Calculated properties

Task: estimate the PBEsol result for the (001) surface of Y6CoBr10 (space group P-1) (8.4 Å film).
Answer: surface energy 0.09 J/m2

Task: estimate the r²SCAN result for the (001) surface of SrY2Ni4Ga2 (space group C2/m) (7.8 Å film).
Answer: work function 3.09 eV

Q: What does PBEsol give for neutral Vac_Rb in RbTlS (space group C2/m) (36-atom cell, from the pure elements) (remark: doubtful: it relaxed to a cell whose proportions differ from the given one's by over 8%)?
A: The formation energy is 2.20 eV.

Task: estimate the r2SCAN+D3(BJ) result for neutral Inᵢ in La₃Rh₂In₃ (space group P31m) (24-atom cell).
Answer: density of states within about 0.4 eV of the Fermi level 0.618 states/eV per atom

Task: estimate the r²SCAN result for Rb2MnCu2Te4 (space group C2/m).
Answer: lattice constant a 13.80 Å, lattice constant b 4.110 Å, lattice constant c 10.57 Å, density 5.201 g/cm³, mean distance to the nearest neighbour 2.847 Å and β of the conventional cell 113.2 °

Task: estimate the r²SCAN result for In₄AlP₄Sb(100) (space group I4̄m2) (6.3 Å film) (remark: doubtful: it includes the strain energy of another functional's geometry).
Answer: surface energy 0.72 J/m2

Q: What does r2SCAN+D3(BJ) give for P_Se (site 3 of 4) in Hf₃VS₄Se₄ (space group Pm) (25% P)?
A: The density of states within about 0.4 eV of the Fermi level is 0.236 states/eV per atom, the spin polarisation near the Fermi level is 31.42 %, the net spin moment of the cell is 0.347 μB and the largest spin moment on one atom is 0.625 μB.

Q: What does PBEsol give for P_B (7-fold site) in NiB₄ (space group R3̄m) (1 in 52)?
A: The substitution energy is 1.71 eV.

Task: estimate the PBEsol result for KAuS3 (space group C2/c).
Answer: volume 25.5 Å³/atom

Q: What does r²SCAN give for LaIr₂SnSb (space group P4/nmm)?
A: The density of states within about 0.2 eV of the Fermi level is 0.528 states/eV per atom.

Q: What does SCAN+rVV10 give for Ag3Cu (space group P-6m2) (remark: doubtful)?
A: The density of states within about 0.4 eV of the Fermi level is 0.297 states/eV per atom.

Task: estimate the HSE06 result for PbGeSe₃ (space group P2/m).
Answer: calculated band gap 0.00 eV